(101̄4) SmTlSe₂ surface (R3̄m, No. 166), Se-terminated, with TlSm beneath, from the bulk band edges; HSE06 (remark: 4f levels left out); EA 2.63 eV
(101) Al₄CON₂ surface (I4̄2m, No. 121), terminated by a half layer of O, with Al beneath, from the bulk band edges; HSE06; EA 2.85 eV
(102) chalcopyrite copper gallium diselenide surface (I4̄2d, No. 122), CuGaSe₂-terminated, with CuGaSe₂ beneath, from the bulk band edges; r2SCAN; EA 4.46 eV [experimental value: CuGaSe2 (I-42d): electron affinity 4 eV]
(110) Ca₅TeSe₄ surface (I4/m, No. 87), CaSe-terminated, with CaSe and CaSe beneath, from the bulk band edges; r²SCAN+rVV10; EA 2.52 eV
(201) AuAgSr₂O₄ surface (C2/m, No. 12), O-terminated, with Sr₂AgAuO₂ beneath, from the bulk band edges; HSE06; EA 2.28 eV
(210) SnGeO₃ surface (P2₁/c, No. 14), terminated by 2 O, with Sn₂Ge₂ beneath, from the bulk band edges; r²SCAN+rVV10; EA 3.47 eV
(201̄) MgSr₂TeO₆ surface (C2/m, No. 12), terminated by a half layer of Mg, with SrO₂ beneath, from the bulk band edges; HSE06; EA 0.79 eV
(210) HfBa₄As₄ surface (P4₂/nmc, No. 137), terminated by Ba (out of BaAs), with As (out of BaAs), Ba (out of BaAs), As (out of BaAs), Ba (out of BaAs), Hf, As (out of BaAs) and BaAs beneath, from the bulk band edges; HSE06; EA 1.79 eV
cesium hexachlorogermanate (Cs₂GeCl₆) (Fm3̄m, No. 225), (110)-oriented surface, terminated by 2 Cl, with Cs₂GeCl₂ beneath, from the bulk band edges; HSE06; EA 4.53 eV
Be2SnSiAs4 (I-4), (110) surface, ending in As over BeSi, from the bulk band edges; r2SCAN; EA 4.35 eV
(001) BiKP₂S₆ surface (P2₁, No. 4), terminated by a half layer of K, with S beneath, from the bulk band edges; HSE06; EA 2.30 eV
(101) ZrP₂S₆ surface (P4₂/m, No. 84), terminated by 2 S, with S beneath, from the bulk band edges; r2SCAN; EA 4.51 eV
(011̄) V₄MgO₁₀ surface (P1̄, No. 2), terminated by O (out of VO), with V (out of VO) and O beneath, from the bulk band edges; r²SCAN+U; EA 6.18 eV
(201̄) Mg₂CuO₃ surface (C2/m, No. 12), O-terminated, with Mg beneath, from the bulk band edges; HSE06; EA 1.90 eV
(211) Mn₂Er₂O₇ pyrochlore surface, terminated by a half layer of ErMn, with 2 O beneath, from the bulk band edges; HSE06 (remark: 4f levels left out); EA 4.09 eV
(100) alpha-strontium cyanamide surface, N-terminated, with C beneath, from the bulk band edges; r2SCAN; EA 0.98 eV
BaMnO2Se (Cmcm), (131) surface, ending in MnO over O, from the bulk band edges; HSE06; EA 4.14 eV
(121) CrYS₃ surface (Pnma, No. 62), terminated by 3 S, with S beneath, from the bulk band edges; HSE06; EA 5.25 eV
(101) TiK₂F₅ surface (Pnma, No. 62), terminated by 2 K, with KF₂ beneath, from the bulk band edges; r²SCAN+U; EA 0.88 eV
(100) monoclinic tungsten dioxide surface, O-terminated, with W beneath, from the bulk band edges; r²SCAN+U; EA 3.86 eV
(010) Zn₂La₂O₅ surface (Pnma, No. 62), ZnO-terminated, with O beneath, from the bulk band edges; r2SCAN; EA 2.40 eV
(110) MoBi₂O₆ surface (Cmce, No. 64), O-terminated, with Bi, O and MoO₂ beneath, from the bulk band edges; HSE06; EA 6.52 eV
InSb2S4Cl (C2/m), (20-1) surface, ending in S over S, 2 Sb (out of Sb2Cl) and 2 S, from the bulk band edges; r²SCAN+rVV10; EA 4.40 eV
(110) β-silicon triboride surface, B-terminated, with 2 B beneath, from the bulk band edges; r2SCAN; EA 3.35 eV
(0001) Ir₃LaSi₇ surface (R3̄c, No. 167), terminated by 3 Si, with Ir₃Si beneath, from the bulk band edges; r2SCAN; EA 4.76 eV
(211) Ti₄Fe₃CaO₁₂ surface (Im3̄, No. 204), O-terminated, with O and Fe₂Ti₂O₂ beneath, from the bulk band edges; HSE06; EA 3.09 eV
(010) Au₂Sb₃Xe₂F₁₉ surface (P1̄, No. 2), terminated by a half layer of F, with Xe beneath, from the bulk band edges; HSE06; EA 6.99 eV
(101̄0) AlSrSiH surface (P3m1, No. 156), AlH-terminated, with Si beneath, from the bulk band edges; r2SCAN; EA 4.71 eV
RbAuO (I4/mmm), (001) surface, ending in RbAuO over RbAuO, from the bulk band edges; r2SCAN; EA 2.10 eV
(001) L-Mg₂NF surface, Mg-terminated, with NF beneath, from the bulk band edges; HSE06; EA 1.12 eV
(201̄) In₂MgCu₂S₅ surface (Cm, No. 8), terminated by a half layer of Cu, with S beneath, from the bulk band edges; HSE06; EA 5.23 eV
(011) InCuTeS surface (I2₁2₁2₁, No. 24), Te-terminated, with In beneath, from the bulk band edges; r²SCAN+rVV10; EA 4.60 eV